DFT results

formula; space group; case; expt.; theory; result
ZrWCoSi2; I-4m2; (110) biaxial strain, ε = -3%; -; r²SCAN; strain along the (110) plane normal 2.519 %
anatase-type ZrO2; -; -; ZrO2 (monoclinic, P21/c): density = 5.65 g/cm³; r²SCAN; "unit-cell edge length a 4.014 Å; cell parameter along the c axis 10.70 Å; density 4.750 g/cm^3; mean NN distance 2.073 Å; average distance d_avg from Zr to the 6 nearest atoms 2.100 Å"
In5AlP4As2; P3m1; +2.4% biaxial strain in the (0001) plane; -; DD-RSH-CAM; theoretical smallest direct gap 1.130 eV
ordered In0.5Ga0.5As; Cm; biaxially strained by +1.5% in the (001) plane, cell otherwise fixed; -; GGA-PBEsol; wavenumber of the lowest-lying optical phonon at the Brillouin zone centre (negative if imaginary) 42.07 cm^-1